First-principles data

1. Tl2TaSI5 [#107]: optB88-vdW V/N 37.9 Å3/atom
2. MgZnGeO4 [#74]: WC V/N 10.5 Å3/atom
3. HfZrGe2O8 [Cm], at 20 GPa: optB88-vdW V/N 11.4 Å3/atom
4. Cd4Zn2Se5Te [#156]: HISS+SOC V/N 27.5 Å3/atom
5. ordered LaP0.25As0.25Sb0.5 [#10], ε_[001] = +1%, uniaxial: PET-OMat-S (machine-learned potential) V/N 31.8 Å3/atom
6. SrAg2Te2 [#164]: PBEsol V/N 28.0 Å3/atom
7. Ba3NiO4 [#167]: HSEsol V/N 17.8 Å3/atom
8. ordered In0.75Ga0.25Te0.25Se0.5S0.25 [#8]: rVV10 V/N 30.4 Å3/atom